optB88-vdW run on In2GaAs3 in P3m1 finished: calculated energy gap = 0.00 eV